Computed values

crystal  space group  theory  remark  energy of mixing from ZrWN2 and HfWN2 in the P3 structure [meV/atom]
HfZr2W3N6  P3  PBE  doubtful: it includes the strain energy of another functional's geometry  2.933